Q: What does r2SCAN ΔSCF give for an O atom (neighbours Ga at 1.83 Å (which has 4 O), In at 2.10 Å (6 O), In at 2.40 Å (5 O); 2.37 Å from the defect) at interstitial H (charge -1; as H on metal; nearest metals In at 1.9 Å, In at 2.0 Å, In at 2.3 Å, Ga at 3.2 Å and In at 3.3 Å) in amorphous In-Ga oxide (In:Ga = 2:1) (remark: not checked against measurements; a learned potential made the glass; usually not the lowest form at this charge; without the cell's charged background, about 0.2 eV higher per unit of positive charge)?
A: The O 1s core-level binding energy shift relative to the O average in the defect-free film is -0.73 eV.

Task: estimate the LAK ΔSCF on r2SCAN geometries result for a hydroxyl's O at interstitial H (charge +1) in non-crystalline In–Ga–Zn oxide with [In]:[Ga]:[Zn] = 1:3:6 (remark: a learned potential made the glass; without the cell's charged background, about 0.2 eV higher per unit of positive charge; some sites aren't minima in HSE06; some sites include a lasting rearrangement of the glass).
Answer: O 1s core-level binding energy shift relative to the O average in the defect-free film, averaged over the 6 sites bonded to 1 In and 2 Zn 1.30 eV and mean O 1s core-level binding-energy shift over the 8 sites bonded to 3 Zn (relative to the O mean in the defect-free film) 1.68 eV

Task: estimate the HSE06 ΔSCF on r2SCAN+rVV10 geometries result for an O atom (in H2O; bonded to 2 H, and to Al of the surface; donating 2 H bonds to O) of reacted OH (turned into H2O (with H from the slab, on Al)) on amorphous Al2O3 with 7.2 OH per nm² (coverage 0.90 per nm²) (remark: not checked against measurements; one small patch, and a learned potential made the glass; the surface is metastable, as it has a lower form; other products may be lower).
Answer: shift in O 1s core ionisation energy relative to oxygen attached to 2 H in H2O gas -1.90 eV

Task: estimate the r2SCAN ΔSCF on HSE06 geometries result for an O atom (bonded to 2 Al at 1.74 Å and 1 Zr at 2.50 Å; 1.7 Å from the defect's centre; 1.8 Å into the amorphous Al2O3 from the interface) at an O vacancy (charge +2; 3.0 Å into the amorphous Al2O3 from the interface) in a stack of a-ZrO2/a-Al2O3 stack (remark: atoms' shifts narrowly missed their lab check; one small model of the interface; includes a wider rearrangement of the stack).
Answer: O 1s BE shift vs. the same atom without the defect 0.40 eV

Task: estimate the LAK ΔSCF on r2SCAN geometries result for an O atom (of a hydroxyl; neighbours Zn at 1.95 Å (which has 4 O), Zn at 2.00 Å (4 O); H at 0.983 Å; 0.98 Å from the defect) at interstitial H (charge +1; as a hydroxyl; nearest metals Zn at 2.4 Å, Zn at 2.6 Å, Zn at 3.1 Å, Ga at 3.1 Å and Zn at 3.1 Å) in amorphous Ga-Zn oxide (Ga:Zn = 1:5) (remark: a learned potential made the glass; without the cell's charged background, about 0.2 eV higher per unit of positive charge).
Answer: O 1s core-level binding energy shift relative to the O average in the defect-free film 1.50 eV

Task: estimate the LAK ΔSCF on r2SCAN geometries result for an O atom (of a hydroxyl; neighbours Ga at 1.96 Å (which has 5 O), Ga at 1.97 Å (5 O); H at 1.005 Å; 1.01 Å from the defect) at interstitial H (charge +1; as a hydroxyl; nearest metals Ga at 2.3 Å, Ga at 2.4 Å, Ga at 2.5 Å, Ga at 2.6 Å and Ga at 3.4 Å) in non-crystalline Ga-Zn oxide of metal composition Ga:Zn = 5:1 (remark: a learned potential made the glass; includes a lasting rearrangement of the glass; without the cell's charged background, about 0.2 eV higher per unit of positive charge).
Answer: O 1s core-level binding energy shift relative to the O average in the defect-free film 1.06 eV

Task: estimate the HSE06 ΔSCF on r2SCAN+rVV10 geometries result for an O atom (in CHO2; bonded to C, and to Hf of the surface; one of 2 alike) of reacted HCOOH (split into CHO2 (on Hf) and H (on O)) on amorphous HfO2 surface with F at an areal density of 6.7 atoms/nm² (θ = 0.84 nm⁻²) (remark: not checked against measurements; one small patch, and a learned potential made the glass; the surface is metastable, as it has a lower form; other products may be lower).
Answer: ΔBE(O 1s) vs. O bonded to C in HCOOH(g) -1.44 eV

Task: estimate the LAK ΔSCF on r2SCAN geometries result for an O atom (neighbours Zn at 1.92 Å (which has 4 O), Zn at 1.93 Å (4 O), In at 2.08 Å (6 O)) in non-crystalline In-Zn oxide of metal composition In:Zn = 1:2 (quenched sample no. 4, free of defects) (remark: not checked against measurements; a learned potential made the glass).
Answer: O 1s core-level binding energy shift relative to the O average in the defect-free film -0.42 eV

Q: What does LAK ΔSCF on r2SCAN geometries give for an O atom (neighbours Ga at 1.84 Å (which has 4 O), In at 2.13 Å (5 O), In at 2.15 Å (5 O); 2.36 Å from the defect) at an O vacancy (charge 0; the missing O was bonded to 1 In, 1 Ga and 2 Zn; nearest metals Zn at 1.6 Å, Zn at 1.6 Å, In at 2.0 Å, Ga at 2.3 Å and Zn at 3.3 Å) in amorphous In-Ga-Zn oxide (In:Ga:Zn = 2:1:3) (remark: not checked against measurements; a learned potential made the glass)?
A: The O 1s core-level binding energy shift relative to the O average in the defect-free film is 0.17 eV.

Task: estimate the HSE06 ΔSCF result for an O atom (bonded to 1 Si at 1.61 Å and 1 Al at 1.76 Å with an angle of 131°; 3.0 Å from the defect's centre; 0.2 Å into the amorphous Al2O3 from the interface) at a Si dangling bond (backed by two Si and one O) with P in place of the Si (charge -1; spin moment 1 μB; 0.8 Å into the Si from the interface) in a stack of Si(001) with an overlayer of Al2O3 (remark: atoms' shifts narrowly missed their lab check; one small model of the interface; the mean of any spin-split line; includes a wider rearrangement of the stack).
Answer: O 1s BE shift vs. the same atom without the defect -1.19 eV

Q: What does r2SCAN ΔSCF give for an O atom (neighbours Ga at 1.80 Å (which has 6 O), Ga at 1.82 Å (4 O)) in non-crystalline In-Ga oxide of metal composition In:Ga = 1:5 (quenched sample no. 5, free of defects) (remark: not checked against measurements; a learned potential made the glass)?
A: The O 1s core-level binding energy shift relative to the O average in the defect-free film is -0.70 eV.

Q: What does r2SCAN ΔSCF on HSE06 geometries give for an O atom (bonded to 1 H at 0.97 Å, 1 Ga at 1.95 Å, 1 Hf at 2.25 Å and 1 In at 2.29 Å; bonded to the added H; 2.0 Å into the amorphous InGa3Zn2O8 from the interface) at a Ga vacancy with added 3 H (charge 0; 2.5 Å into the amorphous InGa3Zn2O8 from the interface) in a stack of amorphous HfO2 on amorphous InGa3Zn2O8 (remark: atoms' shifts narrowly missed their lab check; one small model of the interface)?
A: The O 1s BE shift vs. the same atom without the defect is 1.15 eV.

Q: What does HSE06 ΔSCF on r2SCAN+rVV10 geometries give for an O atom (bonded to C) of intact adsorbed CO on pristine p(2×2)-reconstructed Ge(100) with buckled dimers (θ = 0.78 nm⁻²) (remark: not checked against measurements; less sure, as electrons probably drifted into a level that the hole pulls down)?
A: The ΔBE(O 1s) vs. O bonded to C in CO(g) is -4.17 eV.

Q: What does LAK ΔSCF on r2SCAN geometries give for an O atom (neighbours Ga at 1.83 Å (which has 4 O), Zn at 1.93 Å (5 O), In at 2.25 Å (6 O)) in non-crystalline In–Ga–Zn oxide with [In]:[Ga]:[Zn] = 2:1:1 (quenched sample no. 8, free of defects) (remark: not checked against measurements; a learned potential made the glass)?
A: The O 1s core-level binding energy shift relative to the O average in the defect-free film is -0.30 eV.

Q: What does r2SCAN ΔSCF on HSE06 geometries give for an O atom (bonded to 1 Al at 1.72 Å and 2 Zn at 1.89 to 1.90 Å; bonded to the added Zn; 0.3 Å into the amorphous InGaZn4O7 from the interface) at Zn on Al's site (charge -1; 0.2 Å into the amorphous InGaZn4O7 from the interface) in a stack of a-Al2O3/a-InGaZn4O7 stack (remark: atoms' shifts narrowly missed their lab check; one small model of the interface)?
A: The O 1s binding energy shift relative to the average inside the defect-free amorphous InGaZn4O7 is -0.58 eV.

Q: What does HSE06 ΔSCF give for an O atom (bonded to 3 Hf at 1.99 to 2.07 Å; 3.7 Å from the defect's centre; 3.3 Å into the amorphous HfO2 from the other interface) at an O vacancy (charge 0; 5.5 Å into the amorphous HfO2 from the interface) in a stack of a-HfO2/a-SiO2 stack (remark: atoms' shifts narrowly missed their lab check; one small model of the interface)?
A: The O 1s BE shift vs. the same atom without the defect is -0.05 eV.